Task: estimate the DFT (LDA) result for Y/Nb co-doped tetragonal ZrO$_2$ (P42/nmc) with 6.25% Y and 6.25% Nb on the cation sites (stress-free, one quasi-random Zr28Y2Nb2O64 cell) (remark: the same calculation in r2SCAN+rVV10 missed its lab check).
Answer: mean static relative permittivity at constant strain 37.8, smallest principal component of the clamped static dielectric tensor 24.5, middle principal static relative permittivity at fixed strain 36.8 and maximum principal static dielectric constant, strain-clamped 52.2

Q: What does r2SCAN on r2SCAN+rVV10 geometries give for the reaction Si-H + H2S → Si-SH + H2 of one molecule with one Si-H bond in Si$_{44}$N$_{62}$H$_{26}$ model of a-SiN:H with 20% hydrogen content (at one 1.48 Å bond picked as typical, with the attacked Si bonded to 2 H and 2 N, and the leaving H to 1 Si) (remark: barely checked against measurements; the glass is a bond-switching model; other bonds change too; probably about 0.2 eV too low, to judge by coupled cluster on molecules)?
A: The transition-state energy relative to the gas-phase molecule and pristine glass is 2.47 eV.

Q: What does RPBE//rev-vdW-DF2 give for Si(CH3)2(N(C(CH3)(NCH3))(CH3)) adsorbed on Cu(111) (remark: the same calculation in rev-vdW-DF2 missed its lab check)?
A: The formation energy with CH$_4$(g), NH$_3$(g), SiH$_4$(g) and H$_2$(g) as reference species is 6.53 eV.

Q: What does ωB97M-V/SMD//B3LYP-D4 give for the aqueous cleavage of the Si-O bond of Si(OH)3-OSi(OH)3 (a cluster model of SiO2) by water (helped by ethylenediamine) (3 further explicit waters, etchant at 1 mol/L, associative path) (remark: this method missed its lab check)?
A: The activation free energy at 25 °C (largest rise from the reactants or any earlier minimum) is 40.2 kJ/mol, the decadic logarithm of the Eyring–Polanyi rate per bond in s⁻¹ at 25 °C with etchant at 1 mol dm⁻³ is 5.7 and the Eyring log(k$_2$/M⁻¹ s⁻¹) per bond at 25 °C and infinite dilution is 5.7.

Task: estimate the DFT-r2SCAN result for wurtzite AlN doped with 33.3% La on the cation sites ((0001) film at -2% biaxial strain, one quasi-random Al32La16N48 cell) (remark: not checked against measurements).
Answer: a lattice parameter 3.319 Å and lattice constant c 5.504 Å

Task: estimate the r2SCAN+rVV10//rev-vdW-DF2 result for the loss of one F atom from adsorbed Al(CH$_3$)F to the Ru(0001) surface, leaving Al(CH$_3$)* and F* (remark: this method puts whole depositions too far uphill).
Answer: reaction energy for separately adsorbed reactants and products 0.95 eV

Task: estimate the LAK on r2SCAN geometries result for heavily Ga-doped 4H-SiC (P6_3mc) with 2.78% substitution on the Si sublattice (1.3×10²¹ cm⁻³) (periodic array of neutral dopants, site beside 4 C (hexagonal), at the undoped r2SCAN lattice, site symmetry 3m, no spin-orbit coupling) (remark: the same calculation in HSE06 missed its lab check; another form is close in energy, and other methods may prefer it; the mass is rough, as the band is strongly mixed).
Answer: optical (conductivity) effective mass of holes 1.15 mₑ and bare plasma energy 1.27 eV

Task: estimate the PBEsol on r2SCAN geometries result for an extra W atom in amorphous Ti37Al27C36 (relaxed from the largest voids, mean over sites) (remark: not checked against measurements; a learned potential made the glass).
Answer: solution energy with respect to elemental bulk W 0.66 eV

Q: What does DFT-r2SCAN give for an O atom (bonded to 1 In and 2 Ga; 2.17 Å from the defect) at interstitial H (charge -1; as a hydroxyl; nearest metals In at 2.7 Å, In at 2.8 Å, In at 2.8 Å, Ga at 2.8 Å and Ga at 2.9 Å) in a-InGaZnO$_4$ at a low density of 4.75 g/cm³ (remark: such values missed their lab check; a learned potential made the glass; it may ionize in a larger cell; metals trap two of the electrons, and in HSE06 such forms are almost never as stable as charge +1; includes a lasting rearrangement of the glass)?
A: The ¹⁷O QCC (C_Q) is 5.57 MHz and the asymmetry parameter η of the electric field gradient tensor is 0.24.

Q: What does r2SCAN+rVV10 give for wurtzite AlN co-doped with Zn (8.33% of cation sites) and Si (8.33% of cation sites) ((0001) film at 0% biaxial strain, one quasi-random Al40Zn4Si4N48 cell, uniform polarization reversal through the layered hexagonal structure) (remark: not checked against measurements)?
A: The polarization switching barrier is 456.0 meV per formula unit, the E$_{reversed}$ − E$_{initial}$ (dopants fixed in place) is 0.7 meV per formula unit and the P$_s$ along c (ΔP/2) is 136.5 μC cm⁻².

Task: estimate the RPBE result for O at the Cu(111)/Ta-terminated rock-salt TaN(111) coincidence interface (one solute atom per 0.72 nm², matched at 13:9 surface cells, rotated by 13.9°, TaN strained by -2.3% and -2.3%) (remark: the same calculation in r2SCAN missed its lab check; an idealized interface, with no sites tried inside the TaN; the partner has distorted; the conductor would break within itself first).
Answer: Rice-Wang ΔW$_{sep}$ per solute, solute retained on the cleaved TaN surface (< 0 embrittling) -2.53 eV

Q: What does PBE0-D3(BJ) on r2SCAN+rVV10 geometries give for the reaction B-N + NH3 → B-NH2 + H-N of one molecule with one B-N bond in amorphous BN with sp² bonding (at one 1.46 Å bond picked as typical, with the attacked B bonded to 3 N, and the leaving N to 3 B at angles of 106° and 128° to the bond) (remark: the glass is a bond-switching model; the highest of 2 saddles)?
A: The computed zone-centre energy gap of the cell at the reaction's saddle point is 4.04 eV.